Simulation summary

adsorbate-free Cu(100) surface, ordered monolayer of the amine C18H39N (R-NH2 → RNH2*, R = octadecyl), 5.26 molecules per square nanometre, with 2 in the computational cell
functional: r2SCAN+rVV10 on rev-vdW-DF2 geometries
remark: not checked against measurements
work function of the uncoated surface: 4.67 eV

bare Mo(110), ordered monolayer of the phosphonic acid C18H39O3P (R-PO(OH)2 → RPO3* + H2, R = octadecyl), 3.58 molecules per nm², 1 per cell
functional: optB88-vdW on rev-vdW-DF2 geometries
remark: not checked against measurements; noisy by about 0.05 eV
work function of the uncoated surface: 4.85 eV